- a-In–Ga–Zn–O with cation ratio In:Ga:Zn = 1:1:2, O atom (bonded to 1 Ga and 3 Zn; 3.06 Å from the defect) (the lower in coupling of 2 such) at interstitial H (charge -1; as H on metal; nearest metals Zn at 1.6 Å, In at 1.9 Å, Ga at 2.5 Å, Ga at 3.0 Å and Ga at 3.4 Å): HSE06 on r2SCAN geometries (remark: such values missed their lab check; a learned potential made the glass; usually not the lowest form at this charge; includes a lasting rearrangement of the glass) C_Q (e²qQ/h) of ¹⁷O -2.49 MHz